Relaxed structures from a DFT study of Ni(acac)2 adsorbed on Al/Ni-terminated NiAl(110) precovered with 4.9 C2H5 per nm²

They can include metastable forms and reference structures, such as a clean host or a free molecule. Learned potentials proposed many of the starting structures, and made any amorphous part.

A slab (Al56C26H54Ni57O4, net moment 1.2 μB), relaxed in rev-vdW-DF2 with the first 56 atoms held:
197
Lattice="14.112 0 0 -4.704 11.6418 0 0 0 27.5" pbc="T T F"
Ni 0 0 6
Ni 7.056 0 6
Al 4.704 0.832 6
Al 11.76 0.832 6
Ni 2.352 1.663 6
Ni 9.408 1.663 6
Al 0 2.495 6
Al 7.056 2.495 6
Ni 4.704 3.326 6
Ni 11.76 3.326 6
Al 2.352 4.158 6
Al 9.408 4.158 6
Ni 0 4.989 6
Ni 7.056 4.989 6
Al -2.352 5.821 6
Al 4.704 5.821 6
Ni 2.352 6.652 6
Ni 9.408 6.652 6
Al 0 7.484 6
Al 7.056 7.484 6
Ni -2.352 8.316 6
Ni 4.704 8.316 6
Al 2.352 9.147 6
Al 9.408 9.147 6
Ni 0 9.979 6
Ni 7.056 9.979 6
Al -2.352 10.81 6
Al 4.704 10.81 6
Ni 3.528 0 8.037
Ni 10.584 0 8.037
Al 1.176 0.832 8.037
Al 8.232 0.832 8.037
Ni 5.88 1.663 8.037
Ni 12.936 1.663 8.037
Al 3.528 2.495 8.037
Al 10.584 2.495 8.037
Ni 1.176 3.326 8.037
Ni 8.232 3.326 8.037
Al -1.176 4.158 8.037
Al 5.88 4.158 8.037
Ni 3.528 4.989 8.037
Ni 10.584 4.989 8.037
Al 1.176 5.821 8.037
Al 8.232 5.821 8.037
Ni -1.176 6.652 8.037
Ni 5.88 6.652 8.037
Al 3.528 7.484 8.037
Al 10.584 7.484 8.037
Ni 1.176 8.316 8.037
Ni 8.232 8.316 8.037
Al -1.176 9.147 8.037
Al 5.88 9.147 8.037
Ni -3.528 9.979 8.037
Ni 3.528 9.979 8.037
Al 1.176 10.81 8.037
Al 8.232 10.81 8.037
Ni 7.056 0.004 10.027
Al 4.674 0.81 10.002
Al 0.014 2.496 9.999
Al 7.054 2.491 10.044
Ni -0.013 4.989 10.033
Ni 7.032 4.951 10.005
Al 0.009 7.478 10.047
Al 7.065 7.487 10
Ni -0.036 9.951 10.027
Al -2.333 10.836 10.013
Al 4.687 10.783 10.016
Ni 0.026 0.001 10.137
Al 11.778 0.84 10.059
Ni 2.342 1.682 10.135
Ni 4.691 3.295 10.109
Ni 11.755 3.324 10.115
Al 9.399 4.127 10.058
Al 2.364 4.16 10.051
Al -2.339 5.82 10.051
Al 4.689 5.802 10.071
Ni 2.397 6.659 10.084
Ni 9.461 6.665 10.061
Ni -2.312 8.333 10.146
Ni 4.646 8.282 10.103
Al 2.358 9.153 10.059
Al 9.443 9.163 10.129
Ni 7.123 9.987 10.072
Ni 9.401 1.648 10.157
Ni 5.875 11.568 11.845
Ni 5.805 1.59 11.867
Ni 13.056 1.716 11.906
Ni 1.104 3.319 11.925
Ni 10.548 4.952 11.948
Ni 5.931 6.643 11.893
Ni 1.205 8.319 11.939
Ni 3.525 0.015 11.984
Ni 8.201 3.276 12.021
Ni 3.532 4.966 12.011
Al 8.23 5.772 11.98
Ni -1.167 6.719 11.994
Ni 8.162 8.204 11.979
Al 5.904 9.104 12.029
Ni 3.532 9.968 12.014
Ni -3.316 10.138 11.975
Al 1.122 10.791 12.041
Al 1.163 5.863 12.058
Al 8.16 0.77 12.172
Al -1.148 4.169 12.186
Al 5.901 4.167 12.166
Al 10.56 7.557 12.164
Al 3.54 2.465 12.291
Al 10.566 2.451 12.286
Al 8.238 10.796 12.328
Al 3.55 7.476 12.448
Al 1.189 0.881 12.515
Al -1.074 9.141 12.486
C -2.066 5.311 13.693
H 10.907 5.329 13.697
H -1.822 6.421 13.732
H 7.967 3.244 13.831
H 3.26 4.848 13.81
H 8.54 8.285 13.784
C 6.892 3.613 13.918
C 3.049 3.731 13.909
C 9.613 7.941 13.935
H 3.721 10.122 13.865
C 3.54 11.239 13.925
H 1.947 3.721 14.023
C 10.832 1.914 14.247
H 10.102 8.873 14.246
Ni -2.104 10.908 14.19
H 10.781 0.815 14.287
H 6.383 2.71 14.29
H 11.897 2.116 14.447
C 4.065 7.416 14.449
O -0.871 9.321 14.375
C 8.095 10.814 14.376
H 4.478 11.589 14.372
O 1.336 0.796 14.457
H 1.442 11.025 14.538
H 7.245 5.68 14.581
H 4.757 6.571 14.591
H 12.75 0.234 14.655
H 4.659 8.322 14.661
H 9.089 10.472 14.683
H -0.017 2.839 14.785
H 9.375 5.942 14.87
H 0.051 6.988 14.926
H 6.006 10.359 14.903
C 2.391 11.442 14.912
C 6.896 4.717 14.985
H 7.071 8.953 14.954
H 6.904 0.866 15.112
C -1.689 4.78 15.083
C 9.594 6.988 15.132
C 7.03 10.037 15.148
H 4.758 3.175 15.187
C 3.673 3.304 15.247
H 12.187 3.722 15.185
H 2.288 6.42 15.243
H 8.925 2.091 15.299
C 9.943 2.505 15.343
H 9.847 3.6 15.268
H -0.615 4.908 15.271
H 2.218 8.191 15.302
H 5.882 4.899 15.368
C 2.891 7.327 15.418
O 3.799 0.21 15.573
C 0.871 1.123 15.644
H 3.279 2.333 15.566
H 10.573 7.009 15.633
C -0.418 8.968 15.561
C 0.35 2.513 15.767
H 7.537 4.457 15.846
C -0.354 7.506 15.808
O -3.015 9.935 15.793
H 11.872 5.306 15.88
H 8.844 7.297 15.882
H 2.602 10.945 15.876
H 3.468 4.053 16.036
H -1.388 7.16 15.956
H 1.158 3.2 16.065
H 7.152 10.173 16.24
H 10.337 2.278 16.352
H -0.449 2.578 16.517
H 3.223 7.301 16.473
C -0.301 11.268 16.511
C -0.085 9.863 16.559
C 0.832 0.284 16.745
H 0.234 7.254 16.699
C -3.526 10.548 16.767
H 5.533 1.287 17.261
H 0.347 9.443 17.468
C 4.885 0.489 17.655
H 0.412 0.712 17.655
H 9.406 9.105 17.814
C -3.823 9.736 18.006
H 4.019 0.98 18.125
H -2.978 9.064 18.212
H 0.732 11.56 18.414
H -4.026 10.363 18.883

A slab (Al56C26H54Ni57O4, net moment 1.2 μB), relaxed in rev-vdW-DF2 with the first 56 atoms held:
197
Lattice="14.112 0 0 -4.704 11.6418 0 0 0 27.5" pbc="T T F"
Ni 0 0 6
Ni 7.056 0 6
Al 4.704 0.832 6
Al 11.76 0.832 6
Ni 2.352 1.663 6
Ni 9.408 1.663 6
Al 0 2.495 6
Al 7.056 2.495 6
Ni 4.704 3.326 6
Ni 11.76 3.326 6
Al 2.352 4.158 6
Al 9.408 4.158 6
Ni 0 4.989 6
Ni 7.056 4.989 6
Al -2.352 5.821 6
Al 4.704 5.821 6
Ni 2.352 6.652 6
Ni 9.408 6.652 6
Al 0 7.484 6
Al 7.056 7.484 6
Ni -2.352 8.316 6
Ni 4.704 8.316 6
Al 2.352 9.147 6
Al 9.408 9.147 6
Ni 0 9.979 6
Ni 7.056 9.979 6
Al -2.352 10.81 6
Al 4.704 10.81 6
Ni 3.528 0 8.037
Ni 10.584 0 8.037
Al 1.176 0.832 8.037
Al 8.232 0.832 8.037
Ni 5.88 1.663 8.037
Ni 12.936 1.663 8.037
Al 3.528 2.495 8.037
Al 10.584 2.495 8.037
Ni 1.176 3.326 8.037
Ni 8.232 3.326 8.037
Al -1.176 4.158 8.037
Al 5.88 4.158 8.037
Ni 3.528 4.989 8.037
Ni 10.584 4.989 8.037
Al 1.176 5.821 8.037
Al 8.232 5.821 8.037
Ni -1.176 6.652 8.037
Ni 5.88 6.652 8.037
Al 3.528 7.484 8.037
Al 10.584 7.484 8.037
Ni 1.176 8.316 8.037
Ni 8.232 8.316 8.037
Al -1.176 9.147 8.037
Al 5.88 9.147 8.037
Ni -3.528 9.979 8.037
Ni 3.528 9.979 8.037
Al 1.176 10.81 8.037
Al 8.232 10.81 8.037
Ni 0.052 0.01 10.01
Ni 7.061 0.018 10.038
Al 4.679 0.809 10.018
Al 11.784 0.817 10.037
Al 0.012 2.49 9.985
Al 2.366 4.157 10.048
Ni 7.067 4.937 9.991
Ni -0.034 4.977 9.99
Al -2.344 5.817 10.034
Al 4.697 5.804 10.047
Al -2.326 10.823 10.015
Al 4.71 10.803 10.045
Ni 2.349 1.677 10.138
Al 7.089 2.491 10.065
Ni 4.686 3.297 10.059
Ni 11.75 3.297 10.124
Al 9.406 4.119 10.06
Ni 9.455 6.634 10.074
Ni 2.401 6.673 10.102
Al 0.014 7.479 10.075
Al 7.058 7.47 10.072
Al 2.368 9.142 10.086
Al 9.435 9.147 10.062
Ni -0.034 9.935 10.064
Ni 7.036 9.915 10.135
Ni 9.437 1.643 10.179
Ni -2.318 8.321 10.155
Ni 4.711 8.325 10.237
Ni 5.819 1.652 11.89
Ni 13.073 1.699 11.9
Ni 1.089 3.287 11.902
Ni 10.575 4.949 11.94
Ni 5.966 11.575 11.915
Ni 3.49 0.012 11.993
Ni 3.541 4.967 12.012
Al 1.124 5.791 11.993
Al 8.192 5.779 12.015
Ni 5.848 6.562 11.953
Ni -1.206 6.695 12.009
Ni 1.174 8.301 12.03
Ni 8.244 8.301 11.998
Ni -3.387 10.129 11.961
Ni 3.557 10.061 11.98
Al 1.106 10.837 12.028
Al 8.338 10.822 12.033
Al 5.91 4.129 12.078
Al -1.147 4.178 12.137
Al 8.134 0.854 12.187
Ni 8.249 3.335 12.159
Al 10.533 7.556 12.157
Al 10.597 2.437 12.32
Al 3.567 2.458 12.305
Al 3.515 7.439 12.314
Al 1.166 0.867 12.541
Al -1.13 9.149 12.468
Al 5.922 9.088 12.461
C -2.121 5.346 13.649
H 3.07 4.834 13.736
H 10.854 5.353 13.692
H -1.888 6.444 13.778
H 8.486 8.492 13.782
H 3.858 10.235 13.828
H 11.171 0.367 13.867
C 3.067 3.706 13.896
C 9.438 7.876 13.9
C 3.572 11.321 13.905
H 12.37 1.591 13.998
H 1.471 8.269 14.014
C 11.262 1.473 14.062
H 1.989 3.52 14.051
C 2.534 7.915 14.108
C 8.458 3.25 14.174
Ni -2.251 10.88 14.174
H 9.196 0.079 14.348
H 10.077 8.648 14.35
H 8.733 2.221 14.435
O -0.987 9.306 14.367
O 1.202 0.782 14.466
H 9.326 3.863 14.464
H 8.646 5.902 14.522
C 6.004 8.735 14.501
H 3.046 8.807 14.487
H 6.469 7.735 14.568
H 1.511 10.908 14.556
H 6.419 2.939 14.82
H 6.893 4.647 14.848
H 12.323 3.582 14.89
C -1.676 4.665 14.947
C 9.139 6.795 14.941
H 4.974 8.592 14.864
C 2.414 11.444 14.898
H 6.814 0.849 15.046
H 0.219 3.011 14.963
C 7.256 3.621 15.028
H 1.92 5.986 14.98
H -0.145 6.95 15.024
H 7.712 10.036 15.036
C 3.827 3.504 15.212
H 4.786 4.032 15.182
H -0.619 4.88 15.152
C 2.594 6.832 15.191
H 3.61 6.42 15.289
H 4.01 2.443 15.426
H 10.064 6.45 15.431
C 6.726 9.721 15.422
C 10.853 1.678 15.539
O 3.638 0.219 15.557
C -0.586 8.964 15.574
H 6.135 10.636 15.567
C 0.718 1.071 15.652
H 8.47 7.173 15.735
O -3.214 9.873 15.701
H 9.895 1.192 15.778
H 10.735 2.733 15.815
H 11.848 5.014 15.816
C 0.465 2.517 15.908
H -1.644 7.19 15.947
C -0.591 7.504 15.861
H 2.678 11.017 15.884
H 7.493 3.542 16.109
H 3.261 3.933 16.061
H 11.609 1.23 16.209
H 2.307 7.241 16.176
H 1.388 2.978 16.297
H 6.898 9.291 16.426
C -0.441 11.283 16.487
H -0.335 2.671 16.643
C -0.241 9.874 16.555
C -3.87 10.415 16.631
C 0.479 0.147 16.655
H -0.07 7.258 16.794
H 5.502 1.24 17.198
H 9.295 8.67 17.43
H 0.162 9.465 17.482
H 0.016 0.532 17.564
C 4.785 0.511 17.608
C 9.865 9.534 17.799
H 3.952 1.087 18.039
H -3.327 9.143 18.263
H 0.574 11.574 18.398
H 9.273 10.062 18.556

A slab (Al56C26H54Ni57O4), relaxed in rev-vdW-DF2 with the first 56 atoms held:
197
Lattice="14.112 0 0 -4.704 11.6418 0 0 0 27.5" pbc="T T F"
Ni 0 0 6
Ni 7.056 0 6
Al 4.704 0.832 6
Al 11.76 0.832 6
Ni 2.352 1.663 6
Ni 9.408 1.663 6
Al 0 2.495 6
Al 7.056 2.495 6
Ni 4.704 3.326 6
Ni 11.76 3.326 6
Al 2.352 4.158 6
Al 9.408 4.158 6
Ni 0 4.989 6
Ni 7.056 4.989 6
Al -2.352 5.821 6
Al 4.704 5.821 6
Ni 2.352 6.652 6
Ni 9.408 6.652 6
Al 0 7.484 6
Al 7.056 7.484 6
Ni -2.352 8.316 6
Ni 4.704 8.316 6
Al 2.352 9.147 6
Al 9.408 9.147 6
Ni 0 9.979 6
Ni 7.056 9.979 6
Al -2.352 10.81 6
Al 4.704 10.81 6
Ni 3.528 0 8.037
Ni 10.584 0 8.037
Al 1.176 0.832 8.037
Al 8.232 0.832 8.037
Ni 5.88 1.663 8.037
Ni 12.936 1.663 8.037
Al 3.528 2.495 8.037
Al 10.584 2.495 8.037
Ni 1.176 3.326 8.037
Ni 8.232 3.326 8.037
Al -1.176 4.158 8.037
Al 5.88 4.158 8.037
Ni 3.528 4.989 8.037
Ni 10.584 4.989 8.037
Al 1.176 5.821 8.037
Al 8.232 5.821 8.037
Ni -1.176 6.652 8.037
Ni 5.88 6.652 8.037
Al 3.528 7.484 8.037
Al 10.584 7.484 8.037
Ni 1.176 8.316 8.037
Ni 8.232 8.316 8.037
Al -1.176 9.147 8.037
Al 5.88 9.147 8.037
Ni -3.528 9.979 8.037
Ni 3.528 9.979 8.037
Al 1.176 10.81 8.037
Al 8.232 10.81 8.037
Ni 9.428 1.695 10.008
Al 2.368 4.136 10.022
Ni -0.018 4.976 9.998
Al -2.341 5.8 10.016
Al 4.717 5.781 9.994
Ni 2.368 6.649 10.015
Ni -2.312 8.312 10.036
Al -2.336 10.77 10.017
Al 4.733 10.819 10.015
Ni -4.675 11.589 10.037
Al 4.706 0.792 10.131
Al 11.81 0.819 10.062
Ni 2.4 1.649 10.137
Al -0.006 2.459 10.056
Al 7.075 2.497 10.098
Ni 4.696 3.255 10.122
Ni 11.793 3.287 10.065
Al 9.413 4.131 10.103
Ni 7.101 4.978 10.103
Ni 9.404 6.603 10.071
Al 0.034 7.474 10.08
Al 7.078 7.465 10.102
Ni 4.738 8.312 10.107
Al 2.354 9.12 10.054
Al 9.409 9.1 10.07
Ni 7.029 9.925 10.103
Ni 2.335 11.634 10.062
Ni 0.041 9.948 10.179
Ni 10.625 0.002 11.928
Ni 1.185 3.366 11.897
Ni 3.54 4.99 11.904
Ni 10.673 4.962 11.949
Ni 5.769 6.577 11.915
Ni 3.583 9.991 11.863
Al 8.332 0.814 12.044
Ni 5.938 1.652 12.035
Ni -1.169 6.594 11.952
Ni -3.529 9.933 11.987
Ni -1.339 11.568 11.988
Al 1.101 0.867 12.075
Al 10.626 2.467 12.133
Al 5.879 4.143 12.116
Al 1.177 5.781 12.076
Al 10.655 7.426 12.067
Ni 1.257 8.284 12.113
Ni 8.283 8.285 12.06
Al 8.239 10.757 12.078
Ni 12.986 1.625 12.166
Ni 8.273 3.298 12.226
Al -1.142 4.154 12.158
Al 3.492 7.431 12.164
Al -1.138 9.055 12.178
Al 1.246 10.802 12.241
Al 8.3 5.781 12.265
Al 5.86 9.154 12.431
Al 3.506 2.515 12.456
C -1.967 10.226 13.77
H 5.776 1.373 13.908
H 7.922 8.053 13.887
H -3.074 10.23 13.945
H -1.685 11.305 13.911
C 5.926 0.252 14.013
C -0.257 1.08 14.021
C 8.124 6.944 13.99
C 2.099 7.847 14.02
H 0.83 0.849 14.18
H 3.193 7.779 14.25
C 8.186 3.328 14.268
H 13.377 0.145 14.364
H 7.156 6.59 14.389
H 1.857 8.841 14.425
H 8.082 0.225 14.529
C 3.297 2.542 14.505
H 7.393 2.621 14.544
H 1.718 5.736 14.517
C 5.571 9.19 14.47
H 0.28 11.606 14.503
H 7.817 4.319 14.582
H 4.517 9.493 14.605
H 2.237 2.802 14.674
H 10.172 7.266 14.724
H 9.82 1.976 14.844
H -0.076 3.136 14.766
H 10.28 3.692 14.818
H 0.321 6.81 14.762
C 1.417 6.75 14.846
H 3.435 1.522 14.907
H 4.038 4.564 14.905
H 5.654 8.159 14.856
C -1.339 9.437 14.947
H -0.244 9.357 14.867
H 6.374 11.179 14.882
C 7.093 0.024 14.983
C -0.59 2.196 15.02
H 12.442 2.404 15.034
C 9.222 6.807 15.05
H -1.733 8.409 14.992
C 9.455 2.998 15.053
H 5.261 3.304 15.133
H 7.535 9.868 15.179
C 4.188 3.531 15.262
H 9.448 5.757 15.287
C 6.469 10.145 15.258
H 2.42 10.622 15.332
H 7.012 0.666 15.876
H -1.472 5.191 15.916
H 1.678 6.83 15.914
H -1.563 9.932 15.905
H -0.286 1.908 16.044
H 8.925 7.312 15.986
H 9.27 3.057 16.145
H 3.982 3.519 16.348
H 6.217 10.16 16.334
H 4.296 7.778 16.805
C -1.567 5.16 17.016
H 11.588 4.681 17.259
H -0.733 4.559 17.402
C -1.49 6.565 17.549
H -4.07 10.103 17.591
H 10.495 6.78 17.717
O -0.301 7.032 17.667
C -2.659 7.283 17.829
C 4.22 8.099 17.857
O 1.875 8.161 17.933
H 5.919 1.36 18.046
H 5.102 8.702 18.104
Ni 0.146 8.76 18.113
C 2.941 8.868 18.053
C -2.644 8.63 18.202
C 2.959 10.24 18.326
H 9.312 8.706 18.434
O -1.586 9.342 18.351
C 10.178 9.379 18.412
O 0.596 10.511 18.448
H 3.919 10.749 18.393
H 4.204 7.192 18.476
C 1.787 10.988 18.498
H 7.581 1.21 18.706
C 6.556 0.826 18.767
H -3.886 9.954 19.346
H 6.151 1.034 19.769

A slab (Al56C26H54Ni57O4), relaxed in rev-vdW-DF2 with the first 56 atoms held:
197
Lattice="14.112 0 0 -4.704 11.6418 0 0 0 35" pbc="T T F"
Ni 0 0 6
Ni 7.056 0 6
Al 4.704 0.832 6
Al 11.76 0.832 6
Ni 2.352 1.663 6
Ni 9.408 1.663 6
Al 0 2.495 6
Al 7.056 2.495 6
Ni 4.704 3.326 6
Ni 11.76 3.326 6
Al 2.352 4.158 6
Al 9.408 4.158 6
Ni 0 4.989 6
Ni 7.056 4.989 6
Al -2.352 5.821 6
Al 4.704 5.821 6
Ni 2.352 6.652 6
Ni 9.408 6.652 6
Al 0 7.484 6
Al 7.056 7.484 6
Ni -2.352 8.316 6
Ni 4.704 8.316 6
Al 2.352 9.147 6
Al 9.408 9.147 6
Ni 0 9.979 6
Ni 7.056 9.979 6
Al -2.352 10.81 6
Al 4.704 10.81 6
Ni 3.528 0 8.037
Ni 10.584 0 8.037
Al 1.176 0.832 8.037
Al 8.232 0.832 8.037
Ni 5.88 1.663 8.037
Ni 12.936 1.663 8.037
Al 3.528 2.495 8.037
Al 10.584 2.495 8.037
Ni 1.176 3.326 8.037
Ni 8.232 3.326 8.037
Al -1.176 4.158 8.037
Al 5.88 4.158 8.037
Ni 3.528 4.989 8.037
Ni 10.584 4.989 8.037
Al 1.176 5.821 8.037
Al 8.232 5.821 8.037
Ni -1.176 6.652 8.037
Ni 5.88 6.652 8.037
Al 3.528 7.484 8.037
Al 10.584 7.484 8.037
Ni 1.176 8.316 8.037
Ni 8.232 8.316 8.037
Al -1.176 9.147 8.037
Al 5.88 9.147 8.037
Ni -3.528 9.979 8.037
Ni 3.528 9.979 8.037
Al 1.176 10.81 8.037
Al 8.232 10.81 8.037
Al 4.707 0.792 10.038
Al 0.011 2.474 10
Ni 11.778 3.338 10.007
Al 2.346 4.129 10.025
Ni 0.001 4.987 10.039
Ni 9.465 6.625 10.017
Al -0.008 7.45 10.017
Al 7.084 7.443 10.027
Ni -2.336 8.272 10.028
Al 9.441 9.122 10.039
Ni 7.133 9.972 10.05
Al -2.362 10.785 10.01
Al 11.772 0.806 10.057
Ni 9.421 1.626 10.097
Ni 2.371 1.661 10.07
Al 7.088 2.454 10.06
Ni 4.687 3.308 10.138
Al 9.451 4.14 10.089
Ni 7.088 4.925 10.1
Al 4.744 5.796 10.067
Al 11.758 5.789 10.117
Ni 2.352 6.654 10.082
Ni 4.691 8.268 10.073
Al 2.368 9.128 10.137
Ni 0.046 9.945 10.112
Al 4.747 10.791 10.095
Ni 9.394 11.616 10.067
Ni 2.37 11.594 10.212
Ni 5.814 1.643 11.886
Ni 13.008 1.683 11.92
Ni 1.149 3.274 11.923
Ni 3.449 4.962 11.889
Ni 8.311 8.255 11.934
Ni -1.242 11.612 11.899
Ni 8.286 3.286 12.004
Ni -1.171 6.633 12.023
Ni 5.994 6.622 11.992
Ni 1.016 8.235 11.971
Al 5.987 9.064 11.997
Ni -3.53 9.967 11.971
Ni 3.66 9.96 12.044
Al 1.176 0.797 12.148
Al 10.681 2.482 12.051
Al -1.142 4.104 12.122
Al 1.187 5.729 12.144
Al 8.334 5.802 12.064
Al -1.261 9.177 12.086
Ni 6.01 11.603 12.072
Al 8.312 0.79 12.246
Al 5.899 4.137 12.206
Al 3.567 7.465 12.22
Al 10.615 7.483 12.166
Ni 10.648 4.946 12.282
Al 8.301 10.734 12.324
Al 1.135 10.765 12.395
Al 3.49 2.462 12.465
H 8.025 3.089 13.836
H 5.667 6.376 13.793
C 0.441 6.878 13.769
H 3.484 9.723 13.828
C 8.037 1.958 13.95
C 5.629 5.249 13.94
H 0.72 7.957 13.886
H -0.655 6.899 13.989
C 3.528 8.589 13.985
H 6.137 11.455 14.02
C 7.213 11.122 14.073
H 4.578 5.099 14.245
H 7.011 1.762 14.3
C 10.458 5.016 14.312
H 2.535 8.416 14.423
C 1.019 11.045 14.441
H 5.32 0.426 14.528
C 3.518 2.544 14.524
H 7.145 10.111 14.507
H 12.76 1.434 14.604
H 9.616 4.354 14.559
H 10.14 6.034 14.595
H 5.622 8.441 14.683
H 10.072 1.906 14.785
H 3.239 3.578 14.787
H 2.225 6.087 14.808
H 2.055 11.095 14.822
H 4.563 2.408 14.855
H 12.019 3.599 14.935
H 0.803 5.044 14.943
H 7.616 5.17 14.873
C 1.129 6.096 14.918
H -0.808 9.896 14.888
C 12.664 0.421 15.027
H 2.807 0.514 14.97
H 1.535 1.749 14.973
H -1.589 5.297 14.99
C 9.038 1.652 15.074
C 6.562 4.969 15.126
C 4.592 8.373 15.07
H 13.688 0.06 15.218
C 2.59 1.561 15.238
C 11.67 4.622 15.151
H 9.032 0.581 15.336
C 0.184 10.115 15.325
H 6.495 3.921 15.454
H 4.49 7.375 15.525
H 0.686 9.151 15.502
H 0.889 6.552 15.894
H 4.497 9.118 15.879
H 12.149 0.502 16.001
H 8.805 2.221 15.99
H 6.31 5.605 15.992
H 11.422 4.661 16.23
H 2.67 1.646 16.336
H 0.002 10.563 16.317
H -1.496 7.888 17.348
H -1.125 6.23 17.911
C -1.138 7.293 18.199
H -0.104 7.578 18.44
H 10.595 8.578 18.362
C -3.225 8.159 19.324
H 8.624 9.511 19.277
C -2.01 7.47 19.416
C 8.725 9.054 20.268
H 7.895 8.348 20.423
C 10.034 8.326 20.421
O -1.549 6.935 20.486
H 8.64 9.829 21.043
O 10.265 7.888 21.604
Ni -2.366 6.935 22.139
O -0.889 5.978 22.667
H 0.558 3.83 23.367
H 1.45 5.341 23.591
C -0.669 5.516 23.842
O 10.927 6.934 23.785
C 0.615 4.742 23.98
C 11.378 6.379 24.849
C -1.524 5.681 24.939
H 0.815 4.462 25.02
H 9.499 6.102 25.833
H -1.239 5.247 25.895
C 10.487 6.529 26.054
H 10.337 7.597 26.269
H 10.907 6.036 26.938
